Formula, Space group, Case, Functional, Remark, "Ea(H₂S(g) dissociative adsorption, MLIP//MLIP) [eV]"
chalcopyrite CuGaTe2, I-42d, (110) surface, "PET-MAD, on structures that it relaxed and DFT didn't", "on (110), with the saddle 0.30 eV below the gas", 0.00